DFT results

## H-covered Si(001)-2×1, reaction SiCl2(g) + H* → SiHCl2* (insertion in a surface bond) at a surface Si atom, 2.36 nm² cell
ωB97M-V//r²SCAN+rVV10 results
remark: not checked against measurements
precursor-state adsorption energy before reaction (negative = bound): -0.55 eV
energy of the product relative to the separated reactants: -1.83 eV